Computed values

formula & space group & theory & result \\
\hline
VFeRhGa & F-43m & r2SCAN & bare plasma frequency ωpl 2.39 eV; vF,rms 2.85 ×10⁵ m/s; resistivity–mean free path product (ρλ) 26.8 ×10⁻¹⁶ Ω m² \\
LiMo6S8 & R-3 & r2SCAN & absorption cross section per particle volume (C_abs/V) for a small sphere immersed in water, 400 to 700 nm 10 μm²/μm³; absorption cross section per particle volume (C_abs/V) for a small sphere immersed in water, 700 to 1350 nm 4.1 μm²/μm³ \\
SrAg2SnSi & I4mm & r2SCAN & number of 4d electrons per silver atom in filled states 9.8; Ag 4d-band center vs. EF (occupied states) -5.11 eV; number of 5s electrons per tin atom in filled states 1.6; Sn 5s-band center vs. EF (occupied states) -7.52 eV; number of 5p electrons per tin atom in filled states 3.4; Sn 5p-band center vs. EF (occupied states) -2.48 eV \\
Sc3Mg & Immm & r2SCAN & average volume per atom 24 Å³/atom \\